At the optB88-vdW//rev-vdW-DF2 level, H$_2$* → 2 H* on CH$_2$CHCH$_2$-precovered Ir(111) (1.9 CH$_2$CHCH$_2$/nm²) (in-plane cell area 1.03 nm²) (remark: the same calculation in rev-vdW-DF2 missed its lab check on clean surfaces' barriers; the saddle is mainly another motion than the bond's breaking; the clean surface's value is doubtful) shows an energy of the transition state less that on the clean surface, both relative to the gas of 0.06 eV. According to RPBE//rev-vdW-DF2, the reaction HCOOH* → HCO* + OH* on Ru(10-15) precovered with 0.6 cymene per nm² (1.69 nm² cell, cymene: p-cymene) (remark: the search may have missed a lower arrangement of the layer; the clean surface's value is doubtful; the clean surface's cell may differ in width) has an energy of the transition state less that on the clean surface, both relative to the gas of 0.20 eV. At the rev-vdW-DF2 level, the reaction Mo(C6H6)* → Mo(cyclo[CCHCHCHCHCH])* + H* on Si-terminated tetragonal MoSi2(112) precovered with 9.7 Si per nm² (in-plane cell area 1.24 nm²) (remark: this method missed its lab check on clean surfaces' barriers; the layer has a lower arrangement that the search missed; the barrier may be far too high, as the path may not begin at the reactant's lowest pose; the surface itself rearranges; counts from the reactant's rearranged layer; the top may be too high, as its layer is in a higher form than the reactant's; the barrier may be too low, as DFT didn't follow the whole path; it binds differently on the clean surface) shows an energy of the transition state less that on the clean surface, both relative to the gas of 0.58 eV. According to optB88-vdW//rev-vdW-DF2, the dissociation of adsorbed TiI4 into adsorbed TiI3 and I on the Si-terminated (111) surface of C54-phase TiSi2 with 8.8 preadsorbed Si atoms per nm² (slab cell with a surface area of 1.36 nm²) (remark: the same calculation in rev-vdW-DF2 missed its lab check on clean surfaces' barriers; the clean surface's value is doubtful) has an energy of the transition state less that on the clean surface, both relative to the gas of 0.60 eV. According to rev-vdW-DF2, the bond-breaking step MoCl$_5$* → MoCl$_4$* + Cl* on zinc-precovered molybdenum (110), 14.3 Zn nm⁻² (in-plane cell area 1.12 nm²) (remark: this method missed its lab check on clean surfaces' barriers; the clean surface's value is doubtful) has an energy of the transition state less that on the clean surface, both relative to the gas of 3.75 eV. According to optB88-vdW//rev-vdW-DF2, the reaction Rh(acac)(cod)* → Rh(acac)* + cod* on Rh(111) precovered with 3.8 NH per nm² (1.57 nm² cell, acac: acetylacetonate, cod: 1,5-cyclooctadiene) (remark: the same calculation in rev-vdW-DF2 missed its lab check on clean surfaces' barriers; the clean surface's value is doubtful; DFT didn't follow the whole path) has an energy of the transition state less that on the clean surface, both relative to the gas of 1.14 eV. At the RPBE//rev-vdW-DF2 level, the reaction Ni(acac)2* → Ni(acac)* + acac* on Ni/Si-terminated NiSi(111) precovered with 1.3 acac per nm² (1.54 nm² cell, acac: acetylacetonate) (remark: the saddle has no imaginary mode on a rigid slab; it binds differently on the clean surface; DFT didn't follow the whole path; the clean surface's value is doubtful) shows an energy of the transition state less that on the clean surface, both relative to the gas of 0.74 eV. According to RPBE//rev-vdW-DF2, the reaction Cu(hfac)2* → Cu(CF3C(O)CC(CF3)O)(hfac)* + H* on Al-terminated θ-CuAl2(001) precovered with 21.9 Cu per nm² (1.83 nm² cell, hfac: hexafluoroacetylacetonate) (remark: the surface itself rearranges; counts from the reactant's rearranged layer; the layer is metastable; it binds differently on the clean surface) has an energy of the transition state less that on the clean surface, both relative to the gas of 2.36 eV. At the rev-vdW-DF2 level, the reaction Ni(acac)2* → Ni(CH3C(O)CC(CH3)O)(acac)* + H* on Al/Ni-terminated NiAl(110) precovered with 12.2 Al per nm² (1.64 nm² cell, acac: acetylacetonate) (remark: this method missed its lab check on clean surfaces' barriers; it binds differently on the clean surface) shows an energy of the transition state less that on the clean surface, both relative to the gas of -1.98 eV.